First-principles data

Compound  System  Theory  Remark  Result
Sc in place of Al paired with a vacancy of N at the 180° domain wall on (11-20) in wurtzite AlN  the armchair inversion boundary, charge +1, defect at (0.333, 0.667, 0) and (-0.333, 0.333, 0) of the non-polar parent's cell, one defect per 107 Å² of wall  r2SCAN+rVV10  -  minimum Sc bond length at the lowest-energy domain-wall site 1.99 Å; Sc Bader charge at the energetically favored wall site 1.80 e; distance from Sc to its nearest bonded neighbour in the preferred domain 2.01 Å; Bader charge of Sc in its preferred domain 1.79 e
paired molybdenum and tellurium vacancies on adjacent sites in freestanding monolayer 2H-MoTe2  -  r2SCAN+rVV10  not checked against measurements  pairing energy for neutral pair from neutral constituents (positive if bound) 1.86 eV
L12 Al3Sc Σ5 (210)[001] symmetric tilt boundary with P replacing Sc  2.68 solute atoms per nm²  LAK + Landauer transport  the same calculation in r2SCAN missed its lab check on pure metals' clean boundaries; may not be converged  ΔγGB (specific resistance change from the clean GB) 0.37 fΩ m²; areal resistance 1.93 fΩ m²; average reflection probability R 52.6 %; specific Landauer conductance (per unit area) 0.2720 ×10¹⁵ S/m²
perovskite modification of CaTiO3  (111) film at +2% biaxial strain, space group Pc  LDA  not checked against measurements  strain energy referenced to the fully relaxed, stress-free cell 39.0 meV per formula unit; in-plane stress (σxx + σyy)/2 (tensile positive) 5.8 GPa